We ran r2SCAN meta-GGA on CaGa₂Rh₃(213̄0) [P6/mmm, hexagonal] and found that its work function φ is 3.7 eV.